r2SCAN+rVV10 predicts that Al3CuCo3Ag (space group P4mm) has a N(E) within ~0.2 eV of E_F of 0.430 states/eV per atom, a degree of spin polarisation around E_F of -42.75 % and a maximum site-projected spin moment of 1.932 Bohr magnetons.
DD-PBE0 gives HfTi2GeO8 (space group Cmmm) (on the lattice of HfSn2GeO8) a computed minimum direct band gap of 3.064 eV.
r2SCAN+D3(BJ) gives Ag2O (space group R-3m) a ΔH_f of -0.05 eV per atom. As measured, Ag2O (Pn-3m) has a formation enthalpy of -30.56 kJ/mol (298 K).
PBEsol+DMFT gives TiCrB4 (space group P6/mmm) a largest local d moment surviving at long times in the paramagnet of 0.563 Bohr magnetons, a maximum instantaneous local moment of a d shell of 1.969 Bohr magnetons and a quasiparticle mass enhancement of 1.426.